Calculated properties

We ran SevenNet-l3i5 (machine-learned potential) on BaHgOSe [Pm] and found that its formation energy is -1.28 eV/atom.
We ran SevenNet-0+D3(BJ) (machine-learned potential) on SrCaZr2O6 [Imm2] and found that its formation energy is -3.35 eV/atom.
We ran PBE+D3(BJ) on WTiS2Se2 [Cm] and found that its formation energy is -0.90 eV/atom.
When HfNiCd [P-62m] is calculated with DFT (PBE), the formation energy is -0.19 eV/atom.